Computed values

We ran rev-vdW-DF2 on subsurface interstitial F under the Al-terminated RuAl(100) surface (the most weakly bound atom of an adsorbed layer of 5.6 F atoms/nm² (4 per cell), with the others left on the surface, most stable site up to 2.15 Å deep) (remark: metastable, as a structure with another adatom moved lies lower) and found that its height of F above the clean surface's top atoms is -2.42 Å, its distance from F to the nearest Al is 1.88 Å, its distance from F to the nearest Ru is 2.15 Å, its distance from F to the nearest other F of the layer is 5.75 Å and its Bader charge of F is -0.95 e.